Compound & Symmetry & System & Functional & Remark & Result \\
\hline
LiBGeO4 & I-4 & +2.4% biaxial strain in the (001) plane, other dimensions held & r2SCAN+D3(BJ) & - & elastic strain energy 7.333 meV per atom; half-trace of the in-plane stress tensor (compression negative) 4.720 GPa \\
GaAl2P2As & P3m1 & -3% biaxial strain in the (10-10) plane & GFN1-xTB (tight binding) & - & elastic strain energy 16.88 meV per atom; half-trace of the in-plane stress tensor (compression negative) -4.260 GPa \\
ordered AlP0.75As0.25 & Amm2 & +2.4% uniaxial strain along [010] & PET-OMAD-S+D3(BJ) (machine-learned potential) & - & elastic strain energy 3.740 meV per atom; uniaxial tensile stress (negative in compression) 2.483 GPa \\
CoIrNi2Si8 & R-3m & +1% uniaxial strain along [0001] & r2SCAN & doubtful: it includes the strain energy of another functional's geometry & elastic strain energy 0.949 meV per atom \\